First-principles data

Within r2SCAN, HfPbRb2Se4 [P2/m] is found to have a calculated smallest direct gap of 0.993 eV.
MnRh [Pm-3m] (magnetic ordering: UUD) was studied in LDA, where its density of states within about 0.4 eV of the Fermi level equals 1.038 states/eV per atom, its spin polarisation near the Fermi level equals 12.70 %, its largest spin moment on one atom equals 3.314 μB and its energy relative to the parallel start equals -3.928 meV per Mn atom. Measurements on MnRh (tetragonal CuAu (L1_0) type, P4/mmm) find an ordered moment of 2.3 μB (for Mn, 77 K, neutron diffraction).
Within SevenNet-l3i5 (machine-learned potential), BaO12Sr3Zr4 [P-42m] is found to have a lowest optical phonon at the zone centre (negative if imaginary) of -83.26 cm⁻¹.
N2PbSi [I-42d] (in the unit cell of CaSiN2) was studied in HSE12, where its calculated band gap equals 1.17 eV.
Within r2SCAN, CrMoN2 [P4/mmm] (at 3 GPa) (remark: doubtful) is found to have a net moment of 0.35 μB per atom.
Within HSE06+D3(BJ), C4H6N4O3S2 [P-1] is found to have a calculated band gap of 4.50 eV.
Within r2SCAN, Sr2MgPd4Sb3 [P-4m2] (+1.2% biaxial strain in the (100) plane) is found to have a calculated band gap of 0.00 eV.
Within r2SCAN, Ag5Mg [C2/m] is found to have a mean distance from the Mg site to its 12 nearest neighbours of 2.907 Å.